DFT results

compound; symmetry; functional; calculated Eg [eV]
Ge3 Si1; Cm; DFT (LDA); 0.00